Calculated properties

[HSE] TaNbSi3C5 (P3m1), -2% uniaxial strain along [1-100]: N(E) within ~0.2 eV of E_F = 0.215 states/eV per atom
[WC] rhombohedral MgTiH₆ (#148): N(E) within ~0.2 eV of E_F = 0.244 states/eV per atom